At the r2SCAN+D3(BJ) level, h-W2N3 (+3.6% [0001] uniaxial strain) shows a mean transverse strain of -0.055 %. According to PBEsol, tetragonal MnAl (P4/mmm, tetragonal) (-2.25% [001] uniaxial strain) has a mean transverse strain of 0.798 %. At the r2SCAN level, tetragonal CoGaAl (P4_2/mmc, tetragonal) (+3% [001] uniaxial strain) shows a mean transverse strain of -0.702 %. According to r2SCAN+D3(BJ), trigonal HfTaSnTe6 (P3m1, trigonal) (-1.5% [1-100] uniaxial strain) has a mean transverse strain of 0.406 %. According to PBEsol, SnMg2F6 (P-62m) (+0.5% uniaxial strain along [0001]) has a mean transverse strain of -0.125 %. At the r2SCAN level, tetragonal MgZnSiAl2 (I4mm, tetragonal) (+1% [110] uniaxial strain) shows a mean transverse strain of -0.330 %. At the r2SCAN level, tetragonal Zr2Si (I4/mcm, tetragonal) (-1.2% [110] uniaxial strain) shows a mean transverse strain of 0.282 %. At the r2SCAN+rVV10 level, trigonal Hf2TaS2Se4 (P3m1, trigonal) (+0.8% [0001] uniaxial strain) shows a mean transverse strain of -0.044 %.